[r²SCAN+rVV10] unsupported (101) nanosheet comprising 8 cationic layers of t-HfO2 (P42/nmc), each surface loses 4 O per 45 Å² cell and gains 2 F per O lost, hkl referred to a 3.6 × 3.6 × 5.2 Å cell (remark: not checked against measurements; it may have no barrier to the lower form; only metastable): mean bond length of F bound to 1 cation (at the face with the higher vacuum level) = 1.89 Å, mean Bader charge of F bound to 1 cation (at the face with the higher vacuum level) = -0.66 e, average M–F_2c bond length at the higher-vacuum-level surface = 2.13 Å, mean atoms-in-molecules (AIM) charge per F atom bonded to 2 cations at the face whose vacuum level lies higher = -0.73 e, average M–F_3c bond length at the higher-vacuum-level surface = 2.20 Å, mean atoms-in-molecules (AIM) charge per F atom bonded to 3 cations at the face whose vacuum level lies higher = -0.78 e